Crystal & System & Theory & Remark & E$_{a}$ relative to separately adsorbed reactants [eV] \\
\hline
the reaction Ru(CH2CHCH2)2(cod)* + O* → Ru(CH2CHCH2)(cod)* + CH2CHCH2O* on Ru(0001) & cod: 1,5-cyclooctadiene & r²SCAN+rVV10//rev-vdW-DF2 & the same calculation in rev-vdW-DF2 missed its lab check; only an estimate, as no saddle converged & 1.44 \\
the reaction acac* + O* → CH3C(O)CHC(CH2)O* + OH* on Rh(111) & acac: acetylacetonate & RPBE//rev-vdW-DF2 & - & 1.17 \\
elementary step CH$_{2}$C(O)CHC(C)O* + O* → CH$_{2}$C(O)CC(C)O* + OH* on Mo(321) & - & rev-vdW-DF2 & this method missed its lab check & 1.67 \\
reaction Sc(CH3)Cp2* + H* → ScCp2* + CH4* on Al/Sc-terminated Al3Sc(111) & - & RPBE//rev-vdW-DF2 & the barrier may be far too high, as the path may not begin at the reactant's lowest pose & 0.86 \\
the reaction Ru(CH3)F4* + H* → RuF4* + CH4* on Al-terminated RuAl(100) & - & optB88-vdW//rev-vdW-DF2 & the same calculation in rev-vdW-DF2 missed its lab check; the saddle is only one stage's, and another may be higher; a much lower path may exist; DFT didn't follow the whole path & 1.52 \\
the reaction CH3N(CH3)CH2C(CH3)(O)O* + O* → CH3N(CH3)CHC(CH3)(O)O* + OH* on Cu(111) & - & rev-vdW-DF2 & this method missed its lab check & 1.06 \\
the reaction Ir(C2H4)2(acac)* + H* → Ir(C2H4)2* + Hacac* on Ir(111) & Hacac: acetylacetone (enol), acac: acetylacetonate & r²SCAN+rVV10//rev-vdW-DF2 & the same calculation in rev-vdW-DF2 missed its lab check; only an estimate, as no saddle converged & 0.55 \\
reaction 2 NH2* → NH3* + NH* on N/Ti-terminated TiN(100) & - & optB88-vdW//rev-vdW-DF2 & the same calculation in rev-vdW-DF2 missed its lab check; the top lies below the separated reactants or products & 0.40 \\
reaction Ti(N(CH3)2)2Cl2* + Al(N(CH3)2)2* → Al(N(CH3)2)2Cl* + Ti(N(CH3)2)2Cl* on Al-terminated γ-TiAl(110) & - & RPBE//rev-vdW-DF2 & may include the slab's own magnetism; close to its periodic image, so may depend on the cell's size; a lower minimum lies just before the saddle & 0.67 \\
H* + MoCl$_{4}$* → HCl* + MoCl$_{3}$* on Si-terminated tetragonal MoSi$_{2}$(112) & - & optB88-vdW//rev-vdW-DF2 & the same calculation in rev-vdW-DF2 missed its lab check; the barrier may be too low, as DFT didn't follow the whole path & 1.45 \\
elementary step CHC* + O* → C2* + OH* on Co(0001) & - & r²SCAN+rVV10//rev-vdW-DF2 & the same calculation in rev-vdW-DF2 missed its lab check & 1.24 \\